DFT results

Ti2VO4 (C2/c) / r2SCANh / E_form: -3.0 eV atom⁻¹
(310)-oriented Hf2CuGe2 surface (P4/mbm) / r²SCAN / work function: 4.2 eV